Calculated properties

Calculations on a (110)-oriented surface of FeV [Fd-3m, no. 227] (spin polarization neglected) with r2SCAN yield a work function Φ of 4.85 eV. Calculations on Cu2HgS2Se2Sn [C2, no. 5] with r2SCAN yield an E_form of -0.36 eV atom⁻¹. Calculations on ε-silver vanadium oxide with r2SCAN yield an electronic dielectric permittivity εel (r2SCAN meta-GGA) of 6.71. Calculations on GeIn2MgN4 [I-42m, no. 121] with derived from HSE06, and from the study of doping limits (r2SCAN, against HSE06's band edges) yield a Fermi energy range ΔEF between the two doping limits of 1.83 eV.